Simulation summary

formula & system & functional & remark & ¹⁷O quadrupole coupling C_Q (eQV_zz/h) [MHz] \\
\hline
underdense amorphous InGaZnO$_4$ of density 5.53 g/cm³ & O atom (bonded to 1 In, 1 Ga and 1 Zn; to 1 In, 1 Ga and 2 Zn without the defect; 2.67 Å from the defect) at an O vacancy holding one H (charge +1; as H on metal; the missing O was bonded to 1 In and 2 Zn; nearest metals Zn at 1.5 Å, Zn at 1.6 Å, In at 2.5 Å, Ga at 2.9 Å and Zn at 3.4 Å) & HSE06 on r²SCAN geometries & such values missed their lab check; a learned potential made the glass & 3.60 \\